DFT results

Pt8Ge5As3Se8 in P1, (001) surface / the study of adsorption in HSE06 (starting from r2SCAN's structures) / Ead of S using HSE06: -0.26 eV
auricupride (Cu3Au), (111)-oriented surface / the study of adsorption in HSE06 (starting from r2SCAN's structures) / Ead of S using HSE06: -0.91 eV
Zn2SbN3 in Imm2, (100) surface / the study of adsorption in HSE06 (starting from r2SCAN+rVV10's structures) / Ead of S using HSE06: 0.30 eV
HgCd3Te4 in I-42m, #121, (102)-oriented surface / the study of adsorption in HSE06 (starting from r2SCAN+rVV10's structures) / Ead of S using HSE06: 0.87 eV / E_ads(O) − E_ads(S) (HSE06): 1.46 eV
Ni3Sn2Sb in Immm, #71, (001)-oriented surface / the study of adsorption in HSE06 (starting from r2SCAN's structures) / Ead of S using HSE06: -0.96 eV